crystal & case & functional & remark & result \\
\hline
hydroxylated monoclinic HfO2(-111), with 2.3 terminal OH and 2.3 bridging OH per nm² & C atom (in C12H15HfO; bonded to H, 2 C and Hf; one of 8 alike) of the adsorbed product of the step O-Hf(MeCp)2(OMe)* + H2O → O-Hf(MeCp)2(OH)* + MeOH (earlier: Hf(MeCp)2Me(OMe) binds at O-H and loses Me as CH4), coverage 0.76 per nm² & PBEsol ΔSCF on r²SCAN+rVV10 geometries & not checked against measurements; the product may have lower forms & core-level C 1s binding-energy shift (relative to C bonded to H, 2 C and Hf in gaseous Hf(MeCp)2Me(OMe), 1.42, 1.42 and 2.50 Å from its heavy neighbours) -0.11 eV \\
Cu/Ir(111) (single adatom, 1.5% biaxial tensile strain) & - & transition-state theory on r²SCAN+rVV10 & not checked against measurements; the program warned about an electronic state & Γ_hop per path in the easiest direction at 25 °C 3.3e+09 s⁻¹; Γ_hop per path in the easiest direction at 100 °C 1.2e+10 s⁻¹; Γ_hop per path in the easiest direction at 250 °C 5.5e+10 s⁻¹ \\
B2* → 2 B* on Mo(321) & - & harmonic transition-state theory on r²SCAN+rVV10//rev-vdW-DF2 & the same calculation in rev-vdW-DF2 missed its lab check on barriers & lg(k_fwd/s⁻¹) at 200 °C 0.9; lg(k_fwd/s⁻¹) at 300 °C 3.0; lg(k_fwd/s⁻¹) at 400 °C 4.5; 300 °C reverse rate constant per site at unit coverages, log10(k/s⁻¹) 4.5 \\
single N-for-O substitution in an amorphous oxide with cation composition In:Ga:Zn = 1:1:4 & O site, d(Ga–O) = 1.85, 1.85 Å and d(Zn–O) = 1.92 Å in the defect-free cell & HSE & a learned potential made the glass; not checked against measurements, and a related check on crystals missed; a single hole may be bound too weakly; one site in one model & (+/0) charge transition level below the CBM 1.02 eV; (0/−) charge transition level below the CBM 0.83 eV; (+/0) charge transition level above the VBM 1.36 eV; (0/−) charge transition level above the VBM 1.55 eV \\